* Ti segregated at the Σ5 (210)[001] symmetric tilt grain boundary in fcc Ir, one impurity atom per 0.83 nm²: PBEsol (remark: the same calculation in r2SCAN missed its lab check) min E_seg vs. substitutional solute in bulk Ir (E_seg < 0: segregation favored) -0.12 eV
* adsorbed CH₂CHCH₂ on Si-terminated PtSi(011), with lattice axes ordered b < a < c, surface cell area 1.58 nm²: rev-vdW-DF2 (remark: the surface itself rearranges) work function Φ at 7.6 nm⁻² 4.17 eV, mean net charge per adsorbate from Bader analysis, coverage 7.6 per nm² -0.50 e
* a 3-atom Mo cluster on TiN(111), with a full layer of NH in the places of the next N, lowest form found, unreacted with the surface: PBEsol (remark: the same calculation in r2SCAN+rVV10 missed its lab check; rests on an intact structure that is metastable against reacting with the surface; an idealized termination) cluster binding energy per atom vs. separated adatoms on the surface (positive = bound) 0.34 eV, binding energy of one atom to the rest of the adsorbed cluster, relative to an isolated adatom (positive if bound) 0.80 eV, formation energy per atom with respect to bulk metal 2.61 eV, cluster binding energy per atom with respect to atoms in vacuum (> 0 if bound) 4.51 eV
* O vacancy decorated with 2 H atoms near the amorphous Al₂O₃/amorphous InGa₃Zn₂O₈ interface, 5.2 Å deep in a-Al₂O₃, measured from interface 1: HSE06 (remark: one site in one model; one charge is only metastable; this method missed its lab check) thermodynamic transition level ε(+2/+1) relative to the valence band maximum of amorphous InGa₃Zn₂O₈ 5.81 eV, thermodynamic transition level ε(+2/0) relative to the valence band maximum of amorphous InGa₃Zn₂O₈ 3.92 eV
* nickel-doped HfO₂ in the polar Pca2_1 phase, Ni on 6.25% of cation sites with compensating V_O on 3.12% of O sites, zero stress, single Hf₃₀Ni₂O₆₂ SQS, single domain, axis 1 ∥ long axis, axis 3 ∥ P (fluorite reference): r2SCAN+rVV10 (remark: not checked against measurements) second-order elastic constant C44 82 GPa, second-order elastic constant C55 84 GPa, second-order elastic constant C66 113 GPa
* freestanding Hf₀.₅Zr₀.₅O₂ membrane with (001) faces and 6 cation layers, derived from the tetragonal P42/nmc polymorph, bare 1×2 slab, Hf and Zr on alternating cation planes, indices based on a 3.6 × 3.6 × 5.2 Å unit cell: one-shot HSE06 on r2SCAN+rVV10 orbitals and geometries (remark: this method missed its lab check; it may have no barrier to the lower form; only metastable; the k-mesh can miss a band edge) IE from the bulk valence band edge (two-face mean) 8.93 eV
* the gas-phase dissociative electron attachment e⁻ + SnH3(tBu) → SnH3⁻ + tBu: B2GP-PLYP-D3(BJ)//ωB97X-D3(BJ) (remark: not checked against measurements) thermodynamic threshold (T = 0 K) 0.72 eV
* free-standing (0001) film of 8 cation layers cut from layered hexagonal (P63/mmc) GaN, Miller indices referred to a 3.3 × 3.3 × 4.7 Å cell, clean surface: r2SCAN+rVV10 (remark: not checked against measurements) surface energy γ (mean of both faces) 0.6 J/m², relative energy (bulk P63mc wurtzite taken as zero) 586.3 meV per cation, energy of the crystal that it was cut from relative to the bulk wurtzite (P63mc) phase 491.3 meV per cation, magnitude of the vacuum potential step across the slab 0.00 eV
* silver (Ag) (Fm3̄m, #225), freestanding 1.42 nm thick membrane with (111) surface orientation, made, 6-monolayer film, J ∥ [12̄1], 300 K: r2SCAN (remark: not checked against measurements) ballistic conductance per unit width at E − E_F = -0.2 eV 15.6 G₀/nm, ballistic conductance per unit width at E − E_F = -0.1 eV 15.7 G₀/nm, ballistic conductance per unit width at E − E_F = +0.1 eV 15.8 G₀/nm, ballistic conductance per unit width at E − E_F = +0.2 eV 16.0 G₀/nm
* GaN (wurtzite), Nd content 4.17% of cation sites, relaxed lattice parameters and positions (zero stress), one Ga₄₆Nd₂N₄₈ SQS, no configurational averaging: LDA (remark: not checked against measurements) longitudinal wave velocity along the c axis at constant electric displacement 7.73 km s⁻¹
* P-4m2 Si₃Ge with 7.5×10²⁰ Bi atoms/cm³ occupying 2.08% of the Si positions, ordered alloy, periodic array of neutral dopants, site beside 2 Si and 2 Ge, at the undoped r2SCAN lattice, site symmetry mm2, no spin-orbit coupling: r2SCAN (remark: the same calculation in HSE06 missed its lab check; another form is close in energy, and other methods may prefer it) calculated doping-induced band gap change between the host-like band edges -0.003 eV
* gaseous BH3, 10 Pa in 100 Pa of N2: unimolecular rate theory on r2SCAN-D4//PBE0-D3(BJ) (remark: the same calculation in ωB97M-V missed its lab check on main-group rates; the vapour is mostly oligomers, which may decompose faster; faster routes may be missing) log10 of the total one-step unimolecular decomposition rate by way of monomers in s⁻¹ (100 °C) -47.4, log10 of the total one-step unimolecular decomposition rate by way of monomers in s⁻¹ (200 °C) -33.9, log10 of the total one-step unimolecular decomposition rate by way of monomers in s⁻¹ (300 °C) -25.1, log10 of the total one-step unimolecular decomposition rate by way of monomers in s⁻¹ (400 °C) -19.0